Simulation summary

At the HSE level, Te-site Br in tetragonal ScPd5Te in P4/mmm, #123 (1 in 4) shows a density of states within about 0.4 eV of the Fermi energy of 0.289 states/eV per atom.
At the MS1 level, a neutral Sn vacancy in cubic TaFe2Sn in Fm-3m, #225 (32-atom cell) (remark: not the ground state; doubtful: the cells may be in different spin or electronic states, so their differences needn't come from the stated change) shows a density of states within about 0.4 eV of the Fermi energy of 0.559 states/eV per atom, a spin polarisation in the vicinity of the Fermi level of -27.05 %, a total spin moment per cell of 30.25 μB and a largest local magnetic moment (spin contribution) of 2.524 μB.